DFT results

cubic Sc2O3 [Ia-3], Pb on Sc's site, on the 8a site with 6 O neighbours at a mean 2.12 Å by HSE06 → nearest-neighbour distance d_NN of Pb (neighbour: O), charge +1 2.15 Å, displacement of Pb from the lattice site in charge state +1 0.00 Å, nearest-neighbour distance d_NN of Pb (neighbour: O), charge -1 2.42 Å, displacement of Pb from the lattice site in charge state -1 0.03 Å
MgAl₂O₄ spinel, lead substituting for aluminum (PbAl) by HSE06 → nearest-neighbour distance d_NN of Pb (neighbour: O), charge +1 2.10 Å, displacement of Pb from the lattice site in charge state +1 0.01 Å, nearest-neighbour distance d_NN of Pb (neighbour: O), charge -1 2.33 Å, displacement of Pb from the lattice site in charge state -1 0.10 Å, nearest-neighbour distance d_NN of Pb (neighbour: O), charge -2 2.37 Å, displacement of Pb from the lattice site in charge state -2 0.00 Å
HfSiO4 [I41/amd], Pb on Hf's site by DD-RSH-CAM (remark: this charge state isn't settled) → nearest-neighbour distance d_NN of Pb (neighbour: O), charge -1 2.24 Å, displacement of Pb from the lattice site in charge state -1 0.00 Å, nearest-neighbour distance d_NN of Pb (neighbour: O), charge -2 2.33 Å, displacement of Pb from the lattice site in charge state -2 0.00 Å